DFT results

With r²SCAN, we obtain for PtGaO₄ (space group #109) (at a temperature of 600 K) a median mean free path (MFP) of heat-conducting phonons of 30 nm, a median vg of heat-carrying phonons of 3.3 km s⁻¹ and a median relaxation time τ of the heat carriers of 7.4 ps.
Calculations on fergusonite YNbO₄ (space group #15) (at a temperature of 300 K) with r²SCAN yield a median mean free path (MFP) of heat-conducting phonons of 14 nm, a median vg of heat-carrying phonons of 3.2 km s⁻¹ and a median relaxation time τ of the heat carriers of 3.8 ps.